Calculated properties

| compound | space group | system | functional | result |
|---|---|---|---|---|
| monoclinic MgCu₂In₂S₅ | Cm, No. 8 | +4.5% (010) biaxial strain | r²SCAN | lattice constant a 21.42 Å; lattice constant b 3.832 Å; lattice constant c 5.758 Å; density 3.948 g/cm³; mean distance to the nearest neighbour 2.408 Å; shortest distance from In to its first shell of neighbours 2.494 Å |
| monoclinic TeBr₃ | Cm, No. 8 | - | optB88-vdW | lowest optical phonon at the zone centre (negative if imaginary) 32.84 cm⁻¹ |
| tetragonal MgPtPd₂ | P4/mmm, No. 123 | under biaxial strain of +2% in the (001) plane, other dimensions fixed | GGA-PBEsol | lowest optical phonon at the zone centre (negative if imaginary) 118.5 cm⁻¹ |
| B7NP6 | I-4m2 | - | r²SCAN | mean electron mass 0.34 electron masses |